Calculated properties

Task: estimate the r2SCAN meta-GGA result for Sr3Zn7Ga4 [C2/m].
Answer: ħω_p 4.16 eV, root-mean-square Fermi velocity 6.26 ×10⁵ m/s, ρ·λ 18.7 ×10⁻¹⁶ Ω m², lowest Drude plasma frequency 3.78 eV, maximum plasma frequency 4.75 eV and best-axis ρλ 14.2 ×10⁻¹⁶ Ω m²

Q: What does r2SCAN meta-GGA give for La₂CoNi [Amm2]?
A: The ħω_p is 2.41 eV, the root-mean-square Fermi velocity is 2.91 ×10⁵ m/s, the ρ·λ is 26.0 ×10⁻¹⁶ Ω m², the lowest Drude plasma frequency is 1.34 eV, the maximum plasma frequency is 3.07 eV and the best-axis ρλ is 16.7 ×10⁻¹⁶ Ω m².

Task: estimate the r2SCAN meta-GGA result for ScHfGe₄ [Amm2].
Answer: ħω_p 4.39 eV, root-mean-square Fermi velocity 7.19 ×10⁵ m/s, ρ·λ 19.7 ×10⁻¹⁶ Ω m², lowest Drude plasma frequency 2.89 eV, maximum plasma frequency 5.20 eV and best-axis ρλ 14.8 ×10⁻¹⁶ Ω m²

Q: What does r2SCAN meta-GGA give for Pd₃Pt₂Cu₃ [Immm]?
A: The ħω_p is 5.25 eV, the root-mean-square Fermi velocity is 4.71 ×10⁵ m/s, the ρ·λ is 10.1 ×10⁻¹⁶ Ω m², the lowest Drude plasma frequency is 4.69 eV, the maximum plasma frequency is 5.86 eV and the best-axis ρλ is 9.06 ×10⁻¹⁶ Ω m².

Q: What does r2SCAN meta-GGA give for Hf2Co3Al [P63/mmc]?
A: The ħω_p is 2.94 eV, the root-mean-square Fermi velocity is 2.34 ×10⁵ m/s, the ρ·λ is 14.5 ×10⁻¹⁶ Ω m², the lowest Drude plasma frequency is 2.44 eV, the maximum plasma frequency is 3.76 eV and the best-axis ρλ is 9.65 ×10⁻¹⁶ Ω m².

Q: What does r2SCAN meta-GGA give for SrPt₂As₂ [P2₁/c]?
A: The ħω_p is 2.94 eV, the root-mean-square Fermi velocity is 3.44 ×10⁵ m/s, the ρ·λ is 22.1 ×10⁻¹⁶ Ω m², the lowest Drude plasma frequency is 2.05 eV, the maximum plasma frequency is 3.80 eV and the best-axis ρλ is 13.9 ×10⁻¹⁶ Ω m².

Q: What does r²SCAN+rVV10 give for Ba3Ge2Bi2 [Immm]?
A: The ħω_p is 2.51 eV, the root-mean-square Fermi velocity is 4.45 ×10⁵ m/s, the ρ·λ is 39.8 ×10⁻¹⁶ Ω m², the lowest Drude plasma frequency is 1.53 eV, the maximum plasma frequency is 3.40 eV and the best-axis ρλ is 27.0 ×10⁻¹⁶ Ω m².

Q: What does r2SCAN meta-GGA give for Y7Ni3 [P63mc]?
A: The ħω_p is 1.23 eV, the root-mean-square Fermi velocity is 1.09 ×10⁵ m/s, the ρ·λ is 39.4 ×10⁻¹⁶ Ω m², the lowest Drude plasma frequency is 1.22 eV, the maximum plasma frequency is 1.23 eV and the best-axis ρλ is 38.2 ×10⁻¹⁶ Ω m².

Task: estimate the r2SCAN meta-GGA result for BaSr₅ [C2/m].
Answer: ħω_p 1.68 eV, root-mean-square Fermi velocity 3.62 ×10⁵ m/s, ρ·λ 69.8 ×10⁻¹⁶ Ω m², lowest Drude plasma frequency 1.52 eV, maximum plasma frequency 1.93 eV and best-axis ρλ 52.5 ×10⁻¹⁶ Ω m²

Task: estimate the r2SCAN meta-GGA result for Y₂Fe₇ [R3̄m].
Answer: ħω_p 3.10 eV, root-mean-square Fermi velocity 3.03 ×10⁵ m/s, ρ·λ 20.6 ×10⁻¹⁶ Ω m², lowest Drude plasma frequency 2.61 eV, maximum plasma frequency 3.31 eV and best-axis ρλ 18.8 ×10⁻¹⁶ Ω m²

Task: estimate the r2SCAN meta-GGA result for Ba₂Ag₃In₄Al [P4̄m2].
Answer: ħω_p 4.39 eV, root-mean-square Fermi velocity 6.42 ×10⁵ m/s, ρ·λ 17.0 ×10⁻¹⁶ Ω m², lowest Drude plasma frequency 3.29 eV, maximum plasma frequency 4.85 eV and best-axis ρλ 13.6 ×10⁻¹⁶ Ω m²

Q: What does r2SCAN meta-GGA give for LiMgPdSn-type MnFeCoGe?
A: The ħω_p is 6.01 eV, the root-mean-square Fermi velocity is 4.50 ×10⁵ m/s, the ρ·λ is 7.56 ×10⁻¹⁶ Ω m² and the spin polarization of the current is 62 %.

Task: estimate the r2SCAN meta-GGA result for La₁₂ScCo₇ [R3̄].
Answer: ħω_p 1.61 eV, root-mean-square Fermi velocity 1.76 ×10⁵ m/s, ρ·λ 36.6 ×10⁻¹⁶ Ω m², lowest Drude plasma frequency 1.54 eV, maximum plasma frequency 1.64 eV and best-axis ρλ 34.9 ×10⁻¹⁶ Ω m²

Q: What does r2SCAN meta-GGA give for MgHf₂Pd₃ [P3̄m1]?
A: The ħω_p is 4.10 eV, the root-mean-square Fermi velocity is 4.31 ×10⁵ m/s, the ρ·λ is 13.4 ×10⁻¹⁶ Ω m², the lowest Drude plasma frequency is 4.01 eV, the maximum plasma frequency is 4.15 eV and the best-axis ρλ is 13.1 ×10⁻¹⁶ Ω m².

Q: What does r2SCAN meta-GGA give for BaCuMnSe3 [Cmcm]?
A: The ħω_p is 1.64 eV, the root-mean-square Fermi velocity is 2.22 ×10⁵ m/s, the ρ·λ is 43.2 ×10⁻¹⁶ Ω m², the lowest Drude plasma frequency is 1.38 eV, the maximum plasma frequency is 1.92 eV and the best-axis ρλ is 32.5 ×10⁻¹⁶ Ω m².

Q: What does r2SCAN meta-GGA give for CaAg₂In [Fm3̄m]?
A: The ħω_p is 6.42 eV, the root-mean-square Fermi velocity is 9.21 ×10⁵ m/s and the ρ·λ is 11.6 ×10⁻¹⁶ Ω m².

Task: estimate the r2SCAN meta-GGA result for CuAu5Bi4 [I4].
Answer: ħω_p 5.33 eV, root-mean-square Fermi velocity 7.57 ×10⁵ m/s, ρ·λ 13.9 ×10⁻¹⁶ Ω m², lowest Drude plasma frequency 4.89 eV, maximum plasma frequency 6.10 eV and best-axis ρλ 10.9 ×10⁻¹⁶ Ω m²

Task: estimate the r2SCAN meta-GGA result for Pd₂Au₅In₄ [P2/m].
Answer: ħω_p 5.49 eV, root-mean-square Fermi velocity 9.69 ×10⁵ m/s, ρ·λ 16.5 ×10⁻¹⁶ Ω m², lowest Drude plasma frequency 5.06 eV, maximum plasma frequency 5.91 eV and best-axis ρλ 13.6 ×10⁻¹⁶ Ω m²

Task: estimate the r2SCAN meta-GGA result for Au₄In₂Bi [C2/c].
Answer: ħω_p 4.70 eV, root-mean-square Fermi velocity 7.24 ×10⁵ m/s, ρ·λ 17.3 ×10⁻¹⁶ Ω m², lowest Drude plasma frequency 4.29 eV, maximum plasma frequency 4.98 eV and best-axis ρλ 15.6 ×10⁻¹⁶ Ω m²

Task: estimate the r2SCAN meta-GGA result for La₆Ga₅Al [Immm].
Answer: ħω_p 3.34 eV, root-mean-square Fermi velocity 5.43 ×10⁵ m/s, ρ·λ 27.9 ×10⁻¹⁶ Ω m², lowest Drude plasma frequency 3.20 eV, maximum plasma frequency 3.42 eV and best-axis ρλ 27.4 ×10⁻¹⁶ Ω m²

Task: estimate the r2SCAN meta-GGA result for IrZnGe2 [Cmcm].
Answer: ħω_p 4.34 eV, root-mean-square Fermi velocity 6.07 ×10⁵ m/s, ρ·λ 16.8 ×10⁻¹⁶ Ω m², lowest Drude plasma frequency 3.33 eV, maximum plasma frequency 4.89 eV and best-axis ρλ 13.7 ×10⁻¹⁶ Ω m²

Q: What does r2SCAN meta-GGA give for Y₃Rh₉Sn₃Ge₂ [P6̄2m]?
A: The ħω_p is 2.40 eV, the root-mean-square Fermi velocity is 4.21 ×10⁵ m/s, the ρ·λ is 38.8 ×10⁻¹⁶ Ω m², the lowest Drude plasma frequency is 1.54 eV, the maximum plasma frequency is 3.55 eV and the best-axis ρλ is 18.4 ×10⁻¹⁶ Ω m².

Q: What does r²SCAN+rVV10 give for Y4BiTe3 [Cmmm]?
A: The ħω_p is 4.54 eV, the root-mean-square Fermi velocity is 6.80 ×10⁵ m/s, the ρ·λ is 17.2 ×10⁻¹⁶ Ω m², the lowest Drude plasma frequency is 4.53 eV, the maximum plasma frequency is 4.56 eV and the best-axis ρλ is 17.0 ×10⁻¹⁶ Ω m².

Q: What does r2SCAN meta-GGA give for ScCu₆Ga₄ [P6̄m2]?
A: The ħω_p is 5.52 eV, the root-mean-square Fermi velocity is 7.12 ×10⁵ m/s, the ρ·λ is 12.4 ×10⁻¹⁶ Ω m², the lowest Drude plasma frequency is 5.23 eV, the maximum plasma frequency is 6.07 eV and the best-axis ρλ is 9.76 ×10⁻¹⁶ Ω m².